Calculated properties

Within HSE06@PBE, GaAl₂P₃(010) [Imm2, #44] (film 5.8 angstroms in thickness) is found to have a theoretical smallest direct gap of 1.433 eV.
LuYNi₂In(010) [Amm2, #38] (film 7.7 angstroms in thickness) was studied in MACE-MPA-0 (machine-learned potential), where its surface energy equals 1.2 J/m2.
Within r²SCAN, the point defect V(Mg)⁰ in Mg₂InGa₃O₈ [R3̄m, #166] (28-atom simulation cell) is found to have a net spin moment of the cell of 2 μB and a largest spin moment on one atom of 0.441 μB.
Within PBE, the point defect V(S)⁰ in a sheet of PtS₂ (platinum disulfide) (biaxial strain ε∥ = +2%, cell size 36 atoms) (remark: doubtful) is found to have an electron affinity of 4.9 eV.
Within GFN1-xTB (tight binding), TiS (titanium monosulfide) [P6̄m2, #187] is found to have a density of states within about 0.4 eV of the Fermi level of 2.526 states/eV per atom.
A two-dimensional structure of TaS₂ (tantalum disulfide) [R3̄m, #166] (N = 5 layers) was studied in LDA, where its density of states within about 0.2 eV of the Fermi level equals 0.488 states/eV per atom.
Cu₃Sn [P6₃/mmc, #194] was studied in rev-vdW-DF2, where its density of states within about 0.4 eV of the Fermi level equals 0.254 states/eV per atom.
GeSi₂N₄ [P2₁/m, #11] was studied in PBE0@PBE, where its theoretical widest gap near the Fermi level equals 5.753 eV and its theoretical gap between filled and empty levels equals 5.753 eV.
Al₆P₂As₃Sb [Cm, #8] was studied in PBE, where its lowest optical phonon at the zone centre (negative if imaginary) equals 73.62 cm⁻¹.
Within HSE06@PBE, Cd₃ZnS₃Se [R3m, #160] is found to have a theoretical widest gap near the Fermi level of 2.046 eV and a theoretical gap between filled and empty levels of 2.046 eV.
Pd6ZnHg [P-6m2] was studied in PBE (remark: doubtful), where its density of states within about 0.4 eV of the Fermi level equals 0.805 states/eV per atom.
Within PBEsol, the point defect Si(In) (next to 4 Sb) in In₂AlAsSb₂ [P3m1, #156] (x_Si = 25%) is found to have a lattice constant a of 4.412 Å, a lattice constant c of 10.54 Å, a mean distance from the doped site to its 4 nearest neighbours of 2.618 Å and a change in volume per atom of -2.932 %.